DFT results

We ran PBEsol on BaFePdP2 (F222) and found that its theoretical density is 6.312 g/cm3, its average nearest-neighbor distance is 2.521 angstrom, its a is 5.586 angstrom, its lattice parameter b is 5.592 angstrom, its cell parameter along the c axis is 12.18 angstrom and its average distance from the Pd site to its 4 nearest neighbors is 2.316 angstrom. We ran HSE06 on CdGeCl6 (R-3) (with the lattice vectors of CdSnCl6) and found that its calculated band gap is 2.7 eV.